formula	case	theory	remark	total-energy change per oxygen atom of the bare film replaced by 2 F, with uptake of HF and release of H₂O (exothermic if negative) [eV]
freestanding HfO₂ membrane with (100) faces and 8 cation layers, derived from the tetragonal P42/nmc polymorph	indexed on a 3.6 × 3.6 × 5.2 Å cell, with 1 × (O replaced by 2 F) on each face per 37 Å² cell	PBEsol on r2SCAN+rVV10 geometries	not checked against measurements; it may have no barrier to the lower form; rough, as the bare film leaves this phase; only metastable	-1.986